{"formula": "gaseous SiHCl3", "case": "name: trichlorosilane (TCS)", "xc": "ωB97X-D3(BJ)", "zero-point vibrational energy [eV]": 0.392, "lowest vibrational frequency in the harmonic approximation [1/cm]": 175, "highest harmonic frequency [1/cm]": 2341}
{"formula": "SiH(NMe2)3 adsorbed on bare Pt(111)", "case": "molecular adsorbate, areal density 0.94 nm⁻²", "xc": "r²SCAN+rVV10", "remark": "at best metastable, as a reacted form is lower in r2SCAN+rVV10", "net atoms-in-molecules (Bader) charge on the adsorbate [e]": 0.46, "adsorbate-induced work function change [eV]": -1.84}
{"formula": "gaseous Ru(OH)2", "case": "name: dihydroxoruthenium", "xc": "ωB97M-V//ωB97X-D3(BJ)", "ΔE_relax (anion, neutral geometry → anion geometry) [eV]": -0.16}
{"formula": "aqueous [Fe(CH4N2S)(H2O)5]³⁺", "case": "octahedral, sextet, ligand bound by 1 S; ligand, in any protonation state: thiourea", "xc": "ωB97M-V/SMD//B3LYP-D4 with no outer waters", "ε_HOMO [eV]": -10.235, "orbital energy of the possibly diffuse LUMO [eV]": -2.581, "continuum solvation energy [kJ/mol]": -1766.7, "electric dipole moment with respect to the center of mass [D]": 11.15}
{"formula": "clean RuAl(110) with adsorbed MoOCl4", "case": "molecular adsorbate, areal density 1.00 nm⁻²", "xc": "vdW-DF2", "remark": "the same calculation in r2SCAN+rVV10 missed its lab check; at best metastable, as a reacted form is lower in r2SCAN+rVV10", "E_ads (negative for stable adsorption) [eV]": -2.63}
{"formula": "rhombohedral LaAlO3", "case": "missing oxygen atom (VO), ground-state structure at each charge state q", "xc": "DD-r²SCAN", "remark": "rough, as the host's stress is far from linear; not checked against measurements", "d(E_T − E_V)/dp, +1/0 level [meV/GPa]": -3, "pressure coefficient of the depth of the (+1/0) charge transition level below the conduction band edge [meV/GPa]": -6}
{"formula": "Ga-Zn-O in the amorphous phase (Ga:Zn at. ratio 5:1)", "case": "O atom (neighbours Ga at 1.89 Å (which has 4 O), Ga at 1.94 Å (4 O), Zn at 2.01 Å (4 O); 2.6 Å from the defect) at an O vacancy holding one H (charge 0; as H on metal; the missing O was bonded to 3 Ga; nearest metals Ga at 1.6 Å, Ga at 1.7 Å, Ga at 1.9 Å, Zn at 3.2 Å and Ga at 3.3 Å)", "xc": "r²SCAN", "remark": "not checked against measurements; a learned potential made the glass; this form is never the stable one in HSE06", "oxygen-17 isotropic hyperfine coupling (HFC) [MHz]": -195, "smallest-magnitude principal value of the ¹⁷O hyperfine tensor [MHz]": -177, "intermediate-magnitude principal component of the oxygen-17 hyperfine interaction [MHz]": -178, "largest-magnitude principal component of the oxygen-17 hyperfine interaction [MHz]": -228}
{"formula": "a-SiO2 with an OH site density of 4.1 sites/nm²", "case": "reaction [C2H3O2]* + Ru(EtCp)2 → EtCp* + [C2H3O2]Ru(EtCp) (Ru(EtCp)2 = bis(ethylcyclopentadienyl)ruthenium) at a full inhibitor layer of acetic acid (bound by AcOH + OH* → C2H3O2* + H2O; 3.4 per nm²), less one molecule per cell,, 1.45 nm² surface unit cell", "xc": "rev-vdW-DF2//r²SCAN+rVV10", "remark": "not checked against measurements; one patch of a glass that a learned potential made; the slab has a lower form", "ΔE_r for forming the adsorbed products from the non-interacting reactants [eV]": 1.46, "net reaction energy with reactants and products at infinite separation [eV]": 2.70}
{"formula": "amorphous In-Ga-Zn-O (In:Ga:Zn = 1:1:2)", "case": "O atom (of those within 4 Å) whose 1s level changes most at an O vacancy (charge +2)", "xc": "r²SCAN with a full core hole", "remark": "such values missed their lab check; a learned potential made the glass; some sites aren't minima in HSE06; most sites include a lasting rearrangement of the glass", "centre of gravity of the oxygen K-edge X-ray absorption from 528 to 548 eV, with 1 eV broadening and the energy scale set by the measured ZnO peak, largest of 16 site values [eV]": 538.89, "1σ width of the distribution of O K-edge spectral centroids over 16 absorbing sites [eV]": 0.22, "shift in the O K-edge absorption threshold from that of the same atom with no defect, average of 16 sites [eV]": -0.15, "O K-edge XANES onset shift vs. the same atom without the defect (min of 16 sites) [eV]": -1.05, "chemical shift of the O K absorption edge onset relative to the same atom with no defect (top of the range over 16 sites) [eV]": 0.91, "standard deviation (1σ) of the O K-edge absorption onset shift over 16 sites [eV]": 0.47}
{"formula": "an isolated pair of neutral Cu and Sb atoms", "case": "lowest electronic state found, relative to the separate atoms", "xc": "scalar-relativistic MP2", "remark": "not checked against measurements", "V(r = 2.2 Å) [eV]": -1.632}
{"formula": "titanium silicide (TiSi2)", "sg": "Fddd", "case": "oxygen atoms inserted at random interstitial positions, 11.9 for every 100 atomic sites of the perfect crystal", "xc": "r²SCAN on PBEsol geometries", "remark": "the interstitials may not be on their most stable site; not fully relaxed", "density of states at the Fermi level [states/(eV atom)]": 0.33}
{"formula": "amorphous In2O3", "case": "O atom (bonded to 3 In; 2.65 Å from the defect) at an O vacancy holding one H (charge -1; as H on metal; the missing O was bonded to 3 In; nearest metals In at 1.8 Å, In at 1.9 Å, In at 2.2 Å, In at 3.5 Å and In at 3.5 Å)", "xc": "r²SCAN", "remark": "such values missed their lab check; a learned potential made the glass; it may ionize in a larger cell; metals trap two of the electrons, and in HSE06 such forms are almost never as stable as charge +1", "¹⁷O NMR quadrupolar coupling parameter C_Q [MHz]": 3.80, "EFG asymmetry parameter η": 0.30}
{"formula": "ScSi", "sg": "Cmcm", "case": "Sc on Si's site", "xc": "PBEsol + dilute-defect thermodynamics with r²SCAN vibrations", "remark": "not checked against measurements", "log10 of the equilibrium defect site fraction (per lattice site) at 400 °C, on-stoichiometry": -29.7, "log10 of the equilibrium defect concentration per lattice site at 400 °C with 0.2 at.% excess Sc": -2.9, "log10 of the equilibrium defect concentration per lattice site at 400 °C with 0.2 at.% excess Si": -44.7}
{"formula": "the aqueous cleavage of the Ge-O bond of Ge(OH)3-OSi(OH)3 (a cluster model of SiGe's oxide) by acid hydrolysis with H3O⁺", "case": "3 further explicit waters, etchant at 1 mol/L, associative path", "xc": "ωB97M-V/SMD//B3LYP-D4", "remark": "this method missed its lab check; probably too high, as the hydronium must stay beside the bond", "Gibbs free energy barrier at 25 °C (largest rise from the reactants or any preceding minimum) [kJ/mol]": 63.6, "log₁₀(k_TST/s⁻¹) per bond (25 °C, [etchant] = 1 M)": 1.7, "log10 of the bimolecular Eyring rate constant per bond (L mol⁻¹ s⁻¹, 25 °C, dilute limit)": 1.7}
{"formula": "nickel silicide (NiSi)", "sg": "Pnma", "case": "copper substituting for nickel (CuNi)", "xc": "RPBE + defect scattering theory", "remark": "not checked against measurements", "average residual resistivity per at.% over crystal directions, dilute limit [μΩ cm per at.%]": 1.84}
{"formula": "the gas-phase protolysis Zn(C2H5)2 + N2H4 → Zn(NH2NH)(C2H5) + C2H6", "xc": "transition-state theory with Eckart tunneling on CCSD(T)//ωB97X-D3(BJ)", "remark": "the same calculation in ωB97M-V missed its lab check on rates; its basis overbinds saddles with such heavy atoms, so the barrier is probably too low", "log10 of the high-pressure-limit rate constant (cm³ molecule⁻¹ s⁻¹) at 100 °C": -26.5, "log10 of the high-pressure-limit rate constant (cm³ molecule⁻¹ s⁻¹) at 200 °C": -24.2, "log10 of the high-pressure-limit rate constant (cm³ molecule⁻¹ s⁻¹) at 300 °C": -22.5, "log10 of the high-pressure-limit rate constant (cm³ molecule⁻¹ s⁻¹) at 400 °C": -21.3}